First-principles data

formula & symmetry & theory & result \\
\hline
trigonal AuPd$_{2}$Sn & P3m1 & DFT-PBEsol & crystal density 12.60 g/cm3; avg. NN distance r$_{NN}$ 2.725 Å; length of lattice vector a 3.065 Å; lattice parameter c 8.564 Å; mean bond length between the Pd site and its 12 nearest neighbours 2.905 Å \\
orthorhombic La$_{2}$NiZn & Amm2 & PET-OMat-S (machine-learned potential) & average volume per atom 25 Å3/atom \\
rhombohedral CsK$_{2}$InCl$_{6}$ & R$\bar{3}$ & BLYP & elastic constant C$_{44}$ 5.63 GPa; highest Γ-point phonon frequency of the simulation cell 236.3 cm⁻¹; ΔH$_{mix}$ relative to K$_{3}$InCl$_{6}$ (R$\bar{3}$) and Cs$_{3}$InCl$_{6}$ (R$\bar{3}$) 6.738 meV per atom; Voigt-Reuss-Hill Poisson ratio ν$_{VRH}$ 0.299; speed of sound (longitudinal, polycrystalline) 2.906 km s⁻¹; aggregate shear-wave velocity V$_{S}$ 1.555 km s⁻¹ \\
orthorhombic Fe$_{3}$Sn$_{2}$Pb & Amm2 & DFT-PBEsol & total magnetic moment per atom 1.0 Bohr magnetons per atom \\